Computed values

| Compound | Space group | System | Theory | Result |
|---|---|---|---|---|
| CdTi4C2As | P-6m2, hexagonal | - | DFT-LDA | density of states within about 0.2 eV of the Fermi energy 0.730 states/eV per atom |
| CoPdCu | Imm2 | - | DFT (PBEsol) | density of states within about 0.2 eV of the Fermi energy 1.206 states/eV per atom; mean carrier speed at the Fermi energy 2.406 10⁵ m/s; spin polarisation near the Fermi level -76.15 %; largest local spin magnetic moment μ_spin 1.805 Bohr magnetons |
| AlB2-type tantalum diboride | - | ε_[0001] = -1%, uniaxial | DFT (PBEsol) | density of states within about 0.2 eV of the Fermi energy 0.316 states/eV per atom; mean carrier speed at the Fermi energy 9.047 10⁵ m/s; elastic strain energy 1.108 meV per atom; uniaxial stress (+ tensile, − compressive) -3.762 GPa |
| Hf2Mn3Ir | R-3m | spins up-up-down | AM05 | density of states within about 0.2 eV of the Fermi energy 1.015 states/eV per atom; spin polarisation near the Fermi level 2.25 %; largest local spin magnetic moment μ_spin 1.435 Bohr magnetons |
| MoTa | C2/m, monoclinic | - | optPBE-vdW | density of states within about 0.2 eV of the Fermi energy 0.642 states/eV per atom |
| Cu2EuSi2 | I4/mmm, tetragonal | at p = 16 GPa | PBEsol+U | density of states within about 0.2 eV of the Fermi energy 0.594 states/eV per atom; spin polarisation near the Fermi level 57.91 %; largest local spin magnetic moment μ_spin 6.307 Bohr magnetons |
| AuNb4 | Fmmm, orthorhombic | ε_[001] = +2.4%, uniaxial | DFT (PBEsol) | density of states within about 0.2 eV of the Fermi energy 0.845 states/eV per atom; elastic strain energy 5.116 meV per atom; uniaxial stress (+ tensile, − compressive) 4.376 GPa |
| IrSr6O | P-31m, trigonal | - | LDA+SOC | density of states within about 0.2 eV of the Fermi energy 0.655 states/eV per atom |
| Pb2BiTaO6 | P4/mmm | - | WC | density of states within about 0.2 eV of the Fermi energy 0.181 states/eV per atom |
| AuNi4Ti | F-43m, cubic | at p = 2.5 GPa | OFR2 | density of states within about 0.2 eV of the Fermi energy 0.625 states/eV per atom |
| SnHf3 | Pm-3n, cubic | - | vdW-DF3-opt1 | density of states within about 0.2 eV of the Fermi energy 1.223 states/eV per atom |
| Co6RhRu | Pmm2, orthorhombic | biaxial ε∥ = +1%, (001) plane | r2SCAN meta-GGA | density of states within about 0.2 eV of the Fermi energy 0.959 states/eV per atom; spin polarisation near the Fermi level -33.78 %; largest local spin magnetic moment μ_spin 1.911 Bohr magnetons |